{"formula": "Sr6Si2ON", "sg": "Fm-3m", "xc": "r2SCAN+rVV10", "ε″ (interband, 0.5 eV)": 7.0, "ε″ (interband, 0.75 eV)": 3.8, "ε″ (interband, 1 eV)": 3.1, "ε″ (interband, 1.25 eV)": 1.4, "ε″ (interband, 1.5 eV)": 1.3, "ε″ (interband, 2 eV)": 2.1}